In at the bcc Mo Σ13 (431)[-111] symmetric tilt boundary (one solute atom per 1.01 nm²) was studied in r²SCAN (remark: not checked against measurements), where its energy change on moving the solute from a substitutional site in bulk Mo to its most stable site on either fracture surface equals -2.46 eV. the Fe atom at the Mo/Ta coincidence interface with Mo(110) ∥ bcc Ta(110) (one solute atom per 0.63 nm², matched at 9:8 surface cells, rotated by 19.5°, Ta strained by 1.1% and 1.1%) was studied in r²SCAN (remark: not checked against measurements; an idealized interface, with no sites tried inside the Ta; an atom of the conductor has entered the other material), where its free-surface segregation energy of a solute from a substitutional site in bulk Mo to the Mo fracture surface (negative if bound) equals -0.98 eV.